First-principles data

Calculations on solid Ga2(C5H4N)2(Me)4 (C5H4N has SMILES [c-]1ccccn1) (crystalline molecular solid, C2/c, 4 formula units per primitive unit cell, crystallographic disorder removed in the model) with rev-vdW-DF2 yield a ⟨Ga–C⟩ of 2.003 angstrom, a ⟨Ga–N⟩ of 2.053 angstrom, a shortest intermolecular d(C···C) of 3.24 angstrom, a shortest intermolecular d(C···H) of 2.74 angstrom, a shortest intermolecular d(H···H) of 2.21 angstrom and a shortest intermolecular d(Ga···C) of 4.16 angstrom.